Computed values

compound	symmetry	functional	ΔH<sub>f</sub> [eV per atom]
MnIrTe<sub>4</sub>	P2/m	r2SCAN	-0.31
LaNi<sub>9</sub>Ge<sub>4</sub>	I4/mcm	r2SCAN	-0.39
SrRuSi	P2<sub>1</sub>3	r2SCAN	-0.38
Cu<sub>2</sub>Cd<sub>3</sub>Zn<sub>4</sub>GeS<sub>10</sub>	Pmm2	r2SCAN+rVV10	-0.72
Ti2GeSe	Pmma	r2SCAN+rVV10	-0.91
MnFe<sub>5</sub>Al<sub>4</sub>	Pmmm	r2SCAN	-0.17
Ba<sub>16</sub>GdSc<sub>14</sub>AlO<sub>40</sub>	Pm	r2SCAN	-3.39
Hf2GeTe2	Pnma	r2SCAN+D4	-0.60